Computed values

r²SCAN+rVV10 predicts that a parallel bilayer of GaSe-type InS with its upper layer shifted 1/6 of the cell's long diagonal from AbbA AbbA stacking (sites lettered from the bottom, anions in capitals, AbbA BccB is at 1/3) (remark: not checked against measurements) has an energy relative to AbbA BccB stacking of 55.26 meV per unit cell, an interlayer spacing between the facing atomic planes of 3.442 Å and an electrostatic potential step (vacuum above minus below) of 4.4 mV.